Computed values

C10H16N2O8 [#2] / r²SCAN+rVV10 / m_e* at 18° from the (100) plane normal 2.1 m_e / conduction-band effective mass at 17° to the b direction 6.1 m_e
intermetallic VFe2Pt [#123] / r2SCAN / saturation magnetic polarisation J_s 0.63 T / degree of spin polarisation at the Fermi energy -89 %
ScHCl2 [P63/mmc] / r²SCAN+rVV10 / electron mass m* in the basal (ab) plane 4.0 m_e / electron effective mass along [001] 2.5 m_e
Ni8GaSb2 [C2/m] / r2SCAN / E_f -0.09 eV atom⁻¹
AgZnPS4 [#82] / r2SCAN / elastic stiffness C16 -1.2 GPa
ScGaAl [P63/mmc] / r2SCAN / average partial charge on scandium by Bader partitioning 1.36 e / average partial charge on gallium by Bader partitioning -2.03 e / average partial charge on aluminum by Bader partitioning 0.67 e
CH5PO3N2 [#2] / r²SCAN+rVV10 / NN H–O separation 1.00 Å / NN H–N separation 1.01 Å / NN C–N separation 1.31 Å / NN P–O separation 1.49 Å
Li3PuSe3 (lithium plutonium selenide) [#148] / r²SCAN shifted to the HSE06 gap / refractive index for 589 nm light polarised normal to the c axis 2.27 / refractive index for 589 nm light polarised parallel to the c-axis 2.24